Sr2Ga3Si2 [C2/m, no. 12] / DFT-r2SCAN / interband ε2 (0.5 eV) 31 / interband ε2 (0.75 eV) 20 / interband ε2 (1 eV) 20 / interband ε2 (1.25 eV) 16 / interband ε2 (1.5 eV) 18 / interband ε2 (2 eV) 18